Simulation summary

With rev-vdW-DF2, we obtain for the reaction Ru(Me-amd)2(CO)2* → Ru(CH3NC(CH3)NCH2)(Me-amd)(CO)2* + H* on Ru(0001) precovered with 1.3 Me-amd per nm² (1.59 nm² cell, Me-amd: N,N'-dimethylacetamidinate) (remark: this method missed its lab check on clean surfaces' barriers; the search may have missed a lower arrangement of the layer) a transition-state energy relative to the adsorbed reactant of 0.42 eV and a transition-state energy relative to the gas-phase reactant of -3.83 eV.
Calculations on a shorted capacitor of wurtzite Al0.67Sc0.33N (0001) on Mo(110) and under Ru(0001) (8 cation planes thick, ordered alloy with zigzag chains of the rarer cation, bcc Mo and hcp Ru strained to fit the film, abrupt single-domain model, at the top electrode) with PBEsol with a finer k-mesh on r2SCAN+rVV10 geometries (remark: the same calculation in r2SCAN+rVV10 missed its lab check; includes any change in the interface's bonding) yield a change in electron barrier height on polarisation reversal (pointing away from the electrode minus towards it) of -0.07 eV.
Calculations on a Zn atom (with a share of the trapped electrons; neighbours O at 1.90, 2.03 and 2.09 Å; nearest metal Zn at 2.43 Å; 2.95 Å from the defect) at interstitial H (charge -1; as a hydroxyl; nearest metals Zn at 2.5 Å, Zn at 2.5 Å, In at 2.7 Å, In at 2.9 Å and Zn at 3.0 Å) in amorphous InZnO_x (In/Zn = 1/2) with HSE06 on r2SCAN geometries (remark: such values missed their lab check; a learned potential made the glass; it may ionize in a larger cell; metals trap two of the electrons, and in HSE06 such forms are almost never as stable as charge +1; includes a lasting rearrangement of the glass) yield a zinc-67 quadrupolar coupling C_Q of -19.7 MHz and a ηQ of 0.63.
With optB88-vdW on rev-vdW-DF2 geometries, we obtain for an ordered monolayer of the thiol C11H25NS (R-SH → RS* + ½ H2, R = 11-aminoundecyl) on unmodified tungsten (110) (4.04 molecules per nm², 2 per cell) (remark: not checked against measurements; noisy by about 0.05 eV) a substrate work function before coating of 5.07 eV.
With r²SCAN, we obtain for (100) cleavage through a layer of substitutional Pt on Ti sites in cubic titanium nitride TiN (Fm-3m, #225) (2.79 Pt per nm² or 1 per 4 primitive cells of the plane, neutral cell, cut between atomic planes 2.12 Å apart, with Ti and N outermost on both sides) (remark: not checked against measurements) a W_sep(with Pt) − W_sep(pure) per Pt atom for rigid cleavage of -1.51 eV, an ideal cleavage strength (rigid separation) of 24.4 GPa and a change in peak cohesive stress (σ_max − σ_max,pure)/σ_max,pure of -23.7 %.
Calculations on the Y-F pair (Y(Hf)–F(O)) in ferroelectric orthorhombic HfO2 (charge +1, spin 1/2, on the O site with 3 Hf at a mean 2.10 Å, about C1 symmetry, nucleus: O with 3 Hf at 2.04 to 2.28 Å, 2.39 Å from the atom with the most spin) with HSE06 (remark: the electron may be partly the host's own) yield a ¹⁷O isotropic hyperfine coupling constant of -34.3 MHz, a ¹⁷O dipolar hyperfine coupling T (A∥ = a_iso + 2T) of -41.0 MHz, a ¹⁷O quadrupole coupling constant of -4.06 MHz, a quadrupolar asymmetry parameter ηQ of 0.52, a spin density integrated over the atom's Voronoi cell of 0.248 electrons and a s contribution to the site's PAW-sphere spin magnetisation of 0.006 electrons.
With r2SCAN ΔSCF on r2SCAN+rVV10 geometries, we obtain for an N atom (bonded to 2 C and Zr; one of 2 alike) of intact adsorbed Zr(NEtMe)4 on bare m-ZrO2(-111) surface (coverage 0.75 per nm²) (remark: not checked against measurements) a shift in nitrogen 1s binding energy from that of nitrogen bonded to 2 C and Zr in gaseous tetrakis(ethylmethylamino)zirconium of -0.49 eV, an initial-state part of the N 1s shift (relative to N bonded to 2 C and Zr in gaseous Zr(NEtMe)4) of 0.46 eV and a final-state (screening) part of the N 1s shift (relative to N bonded to 2 C and Zr in gaseous Zr(NEtMe)4) of -0.95 eV.
With G0W0@ωB97X-D3(BJ)//ωB97X-D3(BJ), we obtain for gaseous TiCp(OMe)3 (name: (cyclopentadienyl)trimethoxotitanium) (remark: not checked against measurements) a negative of the energy of occupied level 1 relative to vacuum, counted from the highest, degenerate levels grouped of 8.8 eV, a negative of the energy of occupied level 2 relative to vacuum, counted from the highest, degenerate levels grouped of 9.0 eV, a negative of the energy of occupied level 3 relative to vacuum, counted from the highest, degenerate levels grouped of 9.7 eV, a negative of the energy of occupied level 4 relative to vacuum, counted from the highest, degenerate levels grouped of 10.1 eV, a negative of the energy of occupied level 5 relative to vacuum, counted from the highest, degenerate levels grouped of 10.7 eV and a negative of the energy of occupied level 6 relative to vacuum, counted from the highest, degenerate levels grouped of 11.0 eV.
With PBEsol on HSE06 geometries, we obtain for the Zr-S pair (Zr(Al)–S(N)) in wurtzite AlN (charge -1, spin 1/2, about C1 symmetry, nucleus: Al with 4 N at 1.82 to 1.91 Å, 3.12 Å from the atom with the most spin) (remark: the ground state is unsure) an aluminum-27 nuclear quadrupole coupling eQV_zz/h of -5.12 MHz and a spin density integrated over the atom's Voronoi cell of 0.007 electrons.
Calculations on the N-Bi pair (N(i)–Bi(Si)) in Si-I (charge +1, spin 1/2, about Cs symmetry, nucleus: Si with 4 Si at 2.34 to 2.36 Å, 3.73 Å from the atom with the most spin, mean of 2 alike) with r2SCAN on HSE06 geometries (remark: sensitive to the k-mesh) yield a spin density integrated over the atom's Voronoi cell of 0.027 electrons.
Calculations on HF2⁻-induced Si–Si cleavage of Si(SiH3)F2-SiH3 in water (cluster model for Si) (no further explicit waters, etchant at 1 mol/L, associative path) with ωB97M-V/SMD//B3LYP-D4 (remark: this method missed its lab check; with so few waters the separated reactants lie too high, so the etchant seems too reactive) yield a Gibbs energy change ΔG for forming the prereaction complex from the separated reactants at 25 °C of 20.0 kJ mol⁻¹, a Gibbs energy of the addition intermediate at 25 °C measured from the isolated reactants of -18.1 kJ mol⁻¹, a Gibbs free energy of TS2 (Si–Si cleavage and H transfer) relative to the separated reactants at 25 °C of 43.0 kJ mol⁻¹ and a product-complex free energy at 25 °C, referenced to the free reactants of -163.6 kJ mol⁻¹.
With PBE0-D3(BJ)//ωB97X-D3(BJ), we obtain for the gas-phase ligand exchange Sc(Me-amd)Cp2 + SiH3N(CH3)2 → Sc(N(CH3)2)Cp2 + SiH3N(C(CH3)(NCH3))(CH3) (Me-amd: N,N'-dimethylacetamidinate) (remark: not checked against measurements) an enthalpy of the singlet transition state for step 2 of 2 relative to the separated reactants at 298 K of 69.0 kJ mol⁻¹.
Calculations on subsurface interstitial S under the Ni/Si-terminated NiSi(010) surface (axes b < a < c, 1.7 S atoms/nm², most stable site up to 2.15 Å deep) with rev-vdW-DF2 (remark: this method missed its lab check on pure metals; metastable, as a structure with a displaced host atom lies over 1 eV lower) yield an absorption energy E_abs (S from gaseous H2S minus H2, negative values exothermic) of 2.38 eV and an E − E(S on surface) of 4.29 eV.
Calculations on the reaction NH3* + Cl* → NH2* + HCl* on Rh(211) precovered with 5.6 Cl per nm² (1.07 nm² cell) with optB88-vdW//rev-vdW-DF2 (remark: the same calculation in rev-vdW-DF2 missed its lab check on clean surfaces' barriers; the layer rearranges into a higher form than its reference, and a lower one may exist) yield an E_act vs. separately adsorbed reactants of 1.59 eV and an Ea,rev (from separately adsorbed products) of 0.45 eV.
Calculations on [SiO(C7H4O3)(OH)2]²⁻(aq) (tetrahedral, singlet, ligand bound by 1 phenolic O; ligand, in any protonation state: salicylate) with B3LYP-D4/C-PCM with 12 explicit outer waters yield an average bond distance between Si and the ligand's phenolic O of 1.677 Å, an average Si=O bond length of 1.579 Å, an average Si–O distance to the hydroxo ligands of 1.651 Å, a number of solute–H···OH₂ hydrogen bonds to the outer waters of 0.00 and a number of hydrogen bonds accepted from outer-sphere water molecules of 7.
With LC-ωPBE-D3(BJ)/SMD//B3LYP-D4 with no outer waters, we obtain for the aqueous conversion of [Ta(C2H4O2)(OH)4]⁻ (distorted octahedral, singlet, ligand bound by 2 alcohol O) to [Ta(C2H5O2)(OH)5]⁻ (octahedral, singlet, ligand bound by 1 alcohol O, protonated at alcohol O) (balanced by liquid water; ligand, in any protonation state: ethylene glycol) (remark: not checked against measurements) a standard Gibbs energy difference (products − reactants) at 25 °C of 17.6 kJ mol⁻¹.
With HSE06 (partly with r2SCAN force constants) + T-matrix and Boltzmann transport, we obtain for Sb on the Se site in zinc-blende ZnSe (charge -1, no free-carrier scattering) (remark: the same calculation in r2SCAN missed its lab check on dopants that give free carriers; the defect's scattering is probably a little low; the change in the bonds probably reaches beyond the atoms calculated) a defect concentration giving ΔκL/κL,0 = −10% at room temperature of 6e+19 per cm³.
With r2SCAN+rVV10, we obtain for the band of the O-H stretch of hydrogen-bonded OH bonded to Si (one mode per cell) at the reacting site before the step Hf-O-H* + Zr(NMe2)4 → Hf-O-Zr(NMe2)3* + HNMe2 (earlier: HfCl4 binds at O-H and loses Cl as HCl, then H2O replaces the grafted group's Cl with OH, releasing HCl (three times)) on alpha-cristobalite SiO2 (101) surface carrying 4.9 × 10¹⁴ single silanols/cm² (1.6 nm² cell) an average length of the bonds undergoing the stretching vibration of 0.982 Å, an interatomic force constant along the bond axis, from the Cartesian Hessian of 39.9 eV/Å² and a H···O hydrogen-bond length of 1.77 Å.
Calculations on the Ta-decorated Σ9 [1-10] (221) symmetrical tilt GB in CsCl-type NiAl (Ta on Al sites) (1.35 solute atoms per nm²) with PBEsol (remark: not checked against measurements; a lower structure may exist) yield a segregation energy relative to the equivalent site in bulk NiAl (negative if bound), most stable site of -0.70 eV.
With r2SCAN+rVV10, we obtain for the band of the Zn-O stretch of OH bonded to two Zn (one mode per cell) at the reacting site after the step O-AlCl2* + H2O → O-AlCl(OH)* + HCl (earlier: AlCl3 monomer binds at O-H and loses Cl as HCl) on amorphous InGaZnO4 with 6.9 OH/nm² (1.2 nm² cell) (remark: one small patch, and a learned potential made the glass; noisy force constants; the product may have lower forms; less sure, as it couples to atoms that were held) a weight of the assigned motion in the band of 69 %.
With r2SCAN with semicore states, we obtain for an In atom (bonded to 4 O at 2.04 to 2.10 Å) in amorphous In-Ga-Zn-O (In:Ga:Zn = 2:1:3) (defect-free, quenched sample 3) (remark: such values missed their lab check, which had only other elements; a learned potential made the glass) a ¹¹⁵In nuclear quadrupole coupling constant (C_Q) of -176 MHz.
Calculations on the Ti cluster of 2 atoms on β-Si3N4(10-10) carrying 4.5 NH2/nm² and 4.5 NH/nm² (unreacted with the surface) with rev-vdW-DF2 (remark: the same calculation in r2SCAN+rVV10 missed its lab check; may include a change of the surface itself; rests on an intact structure that is metastable against reacting with the surface; the flat form isn't level) yield a flat-lying to heaped or upright conversion energy of 0.66 eV.
With r2SCAN with semicore states, we obtain for an In atom (bonded to 6 O at 2.11 to 2.64 Å) in amorphous In-Ga-Zn-O (In:Ga:Zn = 3:2:1) (defect-free, quenched sample 3) (remark: such values missed their lab check, which had only other elements; a learned potential made the glass) a ¹¹⁵In nuclear quadrupole coupling constant (C_Q) of 299 MHz.
Calculations on defect complex of an oxygen vacancy and an added hydrogen atom near the a-Al2O3/a-InGaZnO4 heterointerface (1.2 Å into the amorphous Al2O3 from interface 1) with HISS (remark: one site in one model; the defect moves or rebonds away from this site; a lower structure may be missing; the passivant doesn't stay bonded at the defect; includes a wider rearrangement of the stack; its depth differs with its charge; not checked against measurements) yield a detachment energy of hydrogen as a free atom, with the charge state staying at +2 of 0.98 eV, a detachment energy of hydrogen as a free atom when the Fermi level lies at midgap of amorphous InGaZnO4 of 4.17 eV and a binding energy with respect to atomic H (positive = exothermic binding) at EF = EC of amorphous InGaZnO4 of 2.39 eV.
Calculations on the NbOI2-type TiOCl2 monolayer (in a form with no polar shift, on its own relaxed lattice) with r2SCAN+rVV10 (remark: not checked against measurements) yield an E − E_polar of 116.01 meV per 8-atom cell.
With r²SCAN, we obtain for the (111) face of cubic indium phosphide InP (F-43m, #216) (20.5 Å slab, with a stepped cut in a cell of 8.35 × 8.35 Å at 60°, on one of the slab's two faces, for the P atom 1.04 Å below the outermost atom) (remark: may depend on the slab's thickness) a Bader charge of -0.82 e and a minimum P-In distance of 2.521 Å.
Calculations on Ir on the Al site in cubic ordered AlSb0.125As0.875 (F-43m, #216) (an ordered alloy, on the 16e site with 3 As + 1 Sb neighbours at a mean 2.49 Å) with HSE06 (remark: a charge may not be stable) yield a highest stable charge state of 2 e.
With r²SCAN, we obtain for a free-standing 1.14 nm thick (110) film of Cu (Fm-3m) (9 atomic layers, with 5.5 F atoms/nm² adsorbed in an ordered layer on the top face, 300 K, current along [001]) (remark: not checked against measurements) a conductance per unit width in the ballistic limit (Fermi energy shifted by -0.2 eV) of 10.4 G₀/nm, a conductance per unit width in the ballistic limit (Fermi energy shifted by -0.1 eV) of 11.0 G₀/nm, a conductance per unit width in the ballistic limit (Fermi energy shifted by +0.1 eV) of 11.3 G₀/nm and a conductance per unit width in the ballistic limit (Fermi energy shifted by +0.2 eV) of 11.4 G₀/nm.
Calculations on the reaction Ti(CH3NCH2)* → Ti* + CH3NCH2* on Si/Ti-terminated C54-TiSi2(131) (axes a < b < c) with r2SCAN+rVV10//rev-vdW-DF2 (remark: this method puts whole depositions too far uphill) yield a reaction energy E_rxn, non-interacting separate adsorbates of 0.35 eV.
Calculations on an adlayer of atomic Si on Al/Cu-terminated θ-CuAl2(101) (1.41 nm² cell) with RPBE//rev-vdW-DF2 (remark: not checked against measurements; the surface itself rearranges) yield an E_form per adsorbate (mean, 12.8 nm⁻², reference states SiH4(g), H2(g)) of 0.16 eV and an E_form per adsorbate (mean, 14.9 nm⁻², reference states SiH4(g), H2(g)) of 0.17 eV.
With r2SCAN on HSE06 geometries, we obtain for Cd on Ga's site next to Fe on Ga's site in wurtzite GaN (P63mc) (charge -1, spin 5/2, about Cs symmetry, nucleus: Ga with 4 N at 1.90 to 1.96 Å, 3.2 Å from the atom with the most spin, mean of 2 alike) (remark: the isotropic part lacks core polarization; in a test radical the isotropic part was over 25% off the all-electron value) a gallium-69 contact hyperfine constant of 10.8 MHz and an anisotropic part (A∥ − a_iso)/2 of the ⁶⁹Ga hyperfine interaction of 1.52 MHz.
With PBE0-D3(BJ)/SMD//B3LYP-D4, we obtain for aqueous-phase scission of the silicon–oxygen bond in Si(OSiH3)(OH)F-OSiH3 (a molecular model for SiO2) by the H2F3⁻ ion (3 further explicit waters, etchant at 1 mol/L, associative path) (remark: this method missed its lab check; in ωB97M-V/SMD it lies below a neighboring minimum, so is no barrier from that side) a ΔG‡(TS2, H transfer) measured from the separated reactants at 25 °C of 36.3 kJ mol⁻¹.